Computed values

Q: What does GW (G₀W₀@r2SCAN) give for the (100) surface plane of strontium peroxide (SrO<sub>2</sub>) (Immm, No. 71) (10.5 Å thick film) (remark: doubtful)?
A: The calculated band gap is 4.08 eV.

Q: What does HISS give for the (11-20) surface plane of Cd<sub>2</sub>Th (P6/mmm, No. 191) (10.0 Å thick film)?
A: The work function is 4.04 eV.

Q: What does GGA-PBEsol give for RuCo3 (P-6m2)?
A: The lattice constant a is 2.552 Å, the lattice constant c is 7.953 Å, the density is 10.29 g/cm³, the mean distance to the nearest neighbour is 2.450 Å and the shortest distance between two atoms is 2.426 Å.

Task: estimate the r2SCAN+D3(BJ)-ATM result for the (100) surface plane of V<sub>2</sub>TiN (P4/nmm, No. 129) (4.5 Å thick film).
Answer: surface energy 3.13 J/m²

Q: What does r²SCAN give for the (11-20) surface plane of YbCsS<sub>2</sub> (R-3m, No. 166) (5.9 Å thick film) (remark: 4f levels left out)?
A: The ionization energy is 3.99 eV.

Task: estimate the r²SCAN result for a neutral O interstitial in Ba2HgPSb (P-1) (30-atom cell, from the pure elements).
Answer: formation energy -2.68 eV

Task: estimate the r²SCAN result for NbZr<sub>5</sub>B<sub>4</sub>C (C2/m, No. 12).
Answer: mean distance from C to its 6 nearest neighbours 2.352 Å and mean distance from B to its 6 nearest neighbours 2.402 Å

Q: What does DD-r2SCANH give for Na2SbScSe4 (P2/m)?
A: The calculated band gap is 1.99 eV.

Q: What does SevenNet-0 (machine-learned potential) give for Cs4Rb4Te3Se (I4mm)?
A: The shear modulus (Hill average) is 4.39 GPa, the Young's modulus (Hill average) is 11.58 GPa, the highest zone-centre vibration of the computed cell is 72.62 cm⁻¹, the energy of mixing from CsRbTe and CsRbSe in the P4/nmm structure is 5.278 meV/atom, the Poisson's ratio (Hill average) is 0.318 and the longitudinal speed of sound in a polycrystal is 2.200 km/s.

Task: estimate the DFT-LDA result for a P substitutional on S (site 2 of 2) in TaHf<sub>2</sub>S<sub>4</sub>Se<sub>2</sub> (P-3m1, No. 164) (sublattice concentration 1/16) (remark: doubtful: it includes the strain energy of another functional's geometry).
Answer: substitution energy 2.56 eV

Q: What does PET-OMat-S (machine-learned potential) give for Zn<sub>8</sub>Ir<sub>4</sub>Ca (I4/mmm, No. 139)?
A: The formation energy is -0.32 eV per atom.

Q: What does optB88-vdW give for Bi substituting for Se (site 3 of 4) in Hf3TiSe4Te4 (P3m1) (1 in 12)?
A: The density of states within about 0.4 eV of the Fermi level is 0.401 states/eV per atom.

Task: estimate the vdW-DF2 result for AlNi<sub>6</sub>Ti<sub>5</sub> (Immm, No. 71).
Answer: density of states within about 0.4 eV of the Fermi level 1.139 states/eV per atom

Task: estimate the r²SCAN result for CuRu<sub>4</sub>Zr<sub>5</sub> (P4/mmm, No. 123).
Answer: formation energy -0.60 eV per atom

Q: What does DFT-LDA give for MgTiZn2 (Fm-3m)?
A: The density of states within about 0.2 eV of the Fermi level is 0.578 states/eV per atom and the mean Fermi velocity is 3.196 10⁵ m/s.

Task: estimate the GGA-PBEsol result for AgCs<sub>2</sub>Cl (Cmcm, No. 63).
Answer: formation energy -0.94 eV per atom